Fr2WBr6 in Fm-3m by r²SCAN+U+rVV10 -> electron density of states mass 7.2 m_e, effective density of conduction states at 300 K 4.8e+20 per cm³, distance to the next conduction band of its spin 1.00 eV, hole mass 4.9 m_e, hole density of states mass 4.6 m_e, effective density of valence states at 300 K 2.4e+20 per cm³
GaNiTi in P63/mmc, #194 by r2SCAN -> largest spin moment within a sphere 0.37 μB
AsCuNSr2 in P21/m, #11 by r2SCAN -> colour CIELAB (L*) 62, colour CIELAB (a*) 3, colour CIELAB (b*) 1, colour CIELAB (C*) 3
Mn2Na3Se6Th in C2/m, #12 by r2SCAN -> volume 24.0 Å³/atom